Calculated properties

formula & symmetry & system & experiment & theory & remark & result \\
\hline
AlGaAsSb & R3m & - & - & GGA-PBEsol & without LO-TO splitting & top optical phonon 324 cm-1 \\
BaMn4B & Pnma & - & - & GGA-PBE & - & energy of formation 0.38 eV/atom \\
alpha-Ta₂C & - & +2% biaxial strain parallel to (0001) & unstrained Ta2C (Mo2C type, pseudohexagonal, P-3m1): a = 3.104, c = 4.941 Å; unstrained Ta2C (P-3m1): density = 15.1 g/cm³ (298 K) & GGA-PBEsol & - & lattice constant a 3.160 Å; lattice constant c 4.869 Å; density 14.75 g/cm³; mean distance to the nearest neighbour 2.199 Å; shortest distance from Ta to its first shell of neighbours 2.199 Å; longest distance from Ta to its first shell of neighbours 2.199 Å \\
NiIrMg₂O₆ & P2₁/c & - & - & PBE+U & - & volume 10.3 Å³/atom \\